Calculated properties

MoSSe (P6_3mc, #186), +1.6% biaxial strain parallel to (0001) | PBE+D3(BJ) | strain energy E_s: 6.726 meV atom⁻¹ | mean in-plane stress σ_∥ (positive = tensile): 3.782 GPa
Cu2HfS4Zn (I-4, #82), uniaxially strained by +1% along [110] | PET-OMAD-S (machine-learned potential) | strain energy E_s: 0.296 meV atom⁻¹ | axial stress under uniaxial loading (tensile positive): 0.549 GPa
cubic perovskite cesium cadmium chloride, -1.5% biaxial strain parallel to (001) | DFT (PBE) | strain energy E_s: 2.546 meV atom⁻¹ | mean in-plane stress σ_∥ (positive = tensile): -0.932 GPa
indium vanadate (I4_1/a, #88), uniaxially strained by -1.5% along [110] | MACE-MPA-0 (machine-learned potential) | strain energy E_s: 0.405 meV atom⁻¹ | axial stress under uniaxial loading (tensile positive): -0.776 GPa